Calculated properties

CsK3P2O6F2 [Pmn21] / LAK (remark: doubtful: it includes the strain energy of another functional's geometry) / mixing enthalpy with respect to Pnma K2PO3F and Pnma Cs2PO3F: 29.53 meV atom⁻¹